DFT results

DFT-r2SCAN predicts that Ti4CuAg [P4/mmm] has a K_0 of 127 GPa.

r²SCAN+rVV10 gives Sn3Bi2Se6 [R-3m] a K_0 of 41 GPa.